Calculated properties

- amorphous phase of InGaZnO<sub>4</sub> (3 K/ps quench), O atom (neighbours Ga at 1.84 Å (which has 4 O), Ga at 1.97 Å (5 O), In at 2.15 Å (6 O)), defect-free, quenched sample 8: HSE06 ΔSCF on r2SCAN geometries (remark: not checked against measurements; a learned potential made the glass) O 1s core-level shift (CLS) from the mean O binding energy in the pristine film -0.48 eV